PBEsol ΔSCF on r²SCAN+rVV10 geometries gives a surface Co atom (bonded to 9 Co, and to S of the adsorbate; 0.1 Å above the adsorbate-free surface's top heavy atom; one of 3 alike) beside reacted SOCl2 (split into S (on Co), O (on Co) and 2 × Cl (on Co)) on bare Co(0001) slab (1.19 nm⁻² coverage) (remark: other products may be lower; about the mean of a spin-split line) a Co 2p3/2 core-level shift with respect to the substrate line of -0.13 eV.